First-principles data

* vanadium sulfide V5S4 (I4/m), silver substitutional on vanadium (12-fold site), 1 out of 15: PBEsol average DOS within approximately ±0.4 eV of the Fermi level 0.660 states/eV per atom
* Ga4NP2As (Pm), neutral vacancy on the phosphorus sublattice (site 1 of 2), 32-atom supercell, referenced to the pure elements: r2SCAN ΔEf 3.0 eV